First-principles data

compound & space group & case & method & remark & result \\
\hline
fluorine-passivated Si(100)-2×1 surface with one fluorine atom on each dimer atom & - & etch step (*Ge)(*Si)(*SiF)SiF + HF(g) → (*Si)(*SiF)SiF2 + *GeH (HF breaking the Si-Ge back bond; Ge in place of one of the site's Si neighbours), in-plane cell area of 1.18 nm² & RPBE//r2SCAN+rVV10 & not checked against measurements & adsorption energy before reaction (negative if bound) 0.00 eV; reaction energy (from the separated reactants to the product) -0.10 eV \\
beta-Ga2O3 & C2/m & Bi on Ga's site, charge 0, on the Ga site with 6 O at 1.94 to 2.07 Å, atom: Bi with 6 O at 2.22 to 2.37 Å, part of the defect & HSE06 ΔSCF on r2SCAN geometries & such values missed their lab check, which had only other elements; the frozen core may make Bi's shifts too large & core-level Bi 4f binding-energy shift (relative to Bi on Ga's site at charge +2) -2.19 eV \\
low quartz (SiO$_{2}$) & - & complex of As replacing Si and P replacing Si, charge +1, spin 1/2, about C1 symmetry, nucleus: As with 4 O at 1.72 to 2.01 Å, part of the defect and with the most spin & PBEsol on HSE06 geometries & this charge is never the stable one & quadrupole coupling eQVzz/h of ⁷⁵As -86.9 MHz; net spin on the atom (in its Voronoi cell) 0.362 electrons \\
HfO$_{2}$ (polar orthorhombic, Pca2_1) with Y on 6.25% of cation sites and O-site vacancies of which 1.56% of O sites are compensating and 1.56% uncompensated & - & 0 GPa, one Hf$_{30}$Y$_{2}$O$_{62}$ quasirandom supercell, spatially uniform +P to −P switching, cross-plane oxygen motion through Pbcm & r2SCAN+rVV10 & - & mean travel of the anions relative to the cations 0.712 Å; effective charge of an anion over its travel -2.03 e \\
product complex of the gas-phase silylation Rh(hfac)(CO)2 + SiH4 → Rh(SiH3)(CO)2 + Hhfac & - & singlet; Hhfac: hexafluoroacetylacetone (enol), hfac: hexafluoroacetylacetonate & ωB97M-V//ωB97X-D3(BJ) & not checked against measurements & enthalpy at 298 K relative to the separated reactants 36.2 kJ/mol \\
a free-standing (110) film of 8 cation layers cut from cubic (Fm-3m) HfO2 & - & with 2 H2O taken up on each face per 36 Å² cell & LDA on r2SCAN+rVV10 geometries & not checked against measurements; the film left that phase as it relaxed, and what it became depends on the search & excess energy per surface area (mean of both faces, relative to the crystal and free H2O at 0 K) -0.461 J/m²; energy relative to the bulk monoclinic (P21/c) phase and free H2O at 0 K 36.8 meV per cation \\
gaseous PF2Cl & - & name: chlorodifluorophosphine & CCSD(T)//ωB97X-D3(BJ) & - & vertical ionization energy 11.43 eV \\
amorphous Al2O3 & - & reaction Al-O + H2S → Al-SH + H-O of one molecule with one Al-O bond, at one 1.75 Å bond picked as typical, with the attacked Al bonded to 4 O, and the leaving O to 3 Al at angles of 123° and 132° to the bond & rev-vdW-DF2 on r2SCAN+rVV10 geometries & barely checked against measurements; a learned potential made the glass; other bonds change too; probably about 0.2 eV too low, to judge by coupled cluster on molecules; the search is unsure in glasses with a metal; includes the molecule's move from another atom, where it may react more easily; the attacked bond doesn't fully break & activation barrier (from the molecule's lowest state beside the bond) 2.08 eV \\
Ru(0001), with a quarter layer of O in hcp hollows (2×2) & - & reaction HfCl4 → HfCl3* + Cl*, 1.01 nm² cell, gas at 10 Pa & transition-state theory on r2SCAN+rVV10 & this method missed its lab check on sticking probabilities & Arrhenius activation energy of the reaction from the adsorbed state (250 °C) 0.51 eV; log10 of the prefactor of the reaction from the adsorbed state in s⁻¹ (250 °C) 12.8; log10 of the rate constant of the reaction from the adsorbed state in s⁻¹ (250 °C) 7.9; log10 of the reverse rate constant in s⁻¹ (250 °C) 8.7; log10 of the forward rate per site in s⁻¹, ignoring the reverse reaction (250 °C) 4.1 \\
wurtzite GaN with Mg on 8.33% of the cation sites and Si on 8.33% of the cation sites & - & (0001) film at 0% biaxial strain, one quasi-random Ga40Mg4Si4N48 cell & DFT (LDA) & not checked against measurements & lattice constant a 3.146 Å; lattice constant c 5.127 Å \\
4-formula-unit SrTiO$_{3}$ perovskite supercell with 1 Na substituted for Sr and 1 F for O & - & most favorable arrangement found, cell and ions relaxed, space group Cm (No. 8), referred to pseudo-cubic axes a ≤ b ≤ c & PBEsol on r2SCAN+rVV10 geometries & not checked against measurements & mean Born effective charge of Sr along a 2.42 e; mean Born effective charge of Sr along b 2.59 e; mean Born effective charge of Sr along c 2.56 e; mean Born effective charge of Na along a 1.15 e; mean Born effective charge of Na along b 1.13 e; mean Born effective charge of Na along c 1.12 e \\
a-InGaZnO$_{4}$ cooled at a rate of 3 × 10¹² K/s & - & O atom (bonded to 1 In, 1 Ga and 1 Zn; to 1 In, 1 Ga and 2 Zn without the defect; 2.52 Å from the defect) at an O vacancy (charge +2; the missing O was bonded to 1 In, 1 Ga and 2 Zn; nearest metals Ga at 1.9 Å, In at 2.1 Å, Zn at 2.5 Å, Zn at 2.5 Å and In at 3.7 Å) & DFT-r2SCAN & such values missed their lab check; a learned potential made the glass & quadrupole coupling C_Q of ¹⁷O 2.98 MHz; field-gradient asymmetry η 0.36 \\
gas-phase dissociative ionization e⁻ + Et2S2 → CH3CH2S⁺ (rearranged) + CH3CH2S + 2 e⁻ & - & parent molecule: diethyl disulfide & CCSD(T)//ωB97X-D3(BJ) & not checked against measurements & thermochemical threshold energy at 0 K 9.97 eV \\
beta-brass (CuZn) & Pm$\bar{3}$m & - & PBEsol + Boltzmann transport with electron-phonon scattering & the same calculation in r2SCAN missed its lab check on Hall coefficients for a constant mean free path & ordinary weak-field Hall coefficient at 295 K (negative if electron-like) 0.095 ×10⁻¹⁰ m³/C; phonon-limited Hall mobility at 295 K 2.3 cm²/(V s) \\
3C polytype of SiC (F-43m) with boron substituting for 3.12% of the silicon at a dopant density of 1.5×10²¹ cm⁻³ & - & periodically repeated neutral dopants, lattice constants fixed at the undoped r2SCAN values, no SOC & TASK on r2SCAN geometries & not checked against measurements & Fermi level below the valence band edge (undoped host with as many holes in jellium) 0.165 eV \\
tantalum nitride (TaN) & P$\bar{6}$m2 & isostructural with WC, [1$\bar{1}$00] shear on (0001), isotropic pressure held at 4 GPa, remaining stresses relaxed, stress and strain in excess of their hydrostatic values & DFT-PBEsol & - & true shear stress (at 1.4% shear strain) 3.70 GPa; true shear stress (at 3.5% shear strain) 9.18 GPa; true shear stress (at 7% shear strain) 17.8 GPa; true shear stress (at 10.5% shear strain) 25.2 GPa; true shear stress (at 12.2% shear strain) 27.9 GPa; true shear stress (at 14% shear strain) 29.6 GPa \\